{"formula": "CuInMg2S4", "sg": "I-42m", "case": "at 300 K", "xc": "r²SCAN", "median mean free path Λ of thermal energy carriers [nm]": 120, "median group velocity of heat-carrying phonons [km/s]": 2.6, "median lifetime of heat-carrying phonons [ps]": 45}